First-principles data

1. monoclinic AlPS₄ (C2/m), V_S (q = 0) defect (1-fold site), calculated in a cell of 48 atoms: r²SCAN+D3(BJ) (remark: doubtful: a label or description may not fit the structure that was computed) mean radial displacement of the defect's first coordination shell (positive outward) -0.210 Å
2. hexagonal InTa₃B₂ (P6₃/mmc), V_Ta (q = 0) defect (6-fold site), calculated in a cell of 36 atoms: r²SCAN mean radial displacement of the defect's first coordination shell (positive outward) -0.008 Å, maximum host-atom displacement Δr_max 0.084 Å
3. cubic GaFe₄Sc (F-43m), V_Sc (q = 0) defect, calculated in a cell of 24 atoms: r²SCAN mean radial displacement of the defect's first coordination shell (positive outward) -0.025 Å, maximum host-atom displacement Δr_max 0.072 Å
4. rhombohedral NiFe₈Y₃ (R-3m), Ni_Fe (q = 0) defect (7-fold site), calculated in a cell of 36 atoms: GGA-PBEsol mean radial displacement of the defect's first coordination shell (positive outward) 0.018 Å, maximum host-atom displacement Δr_max 0.041 Å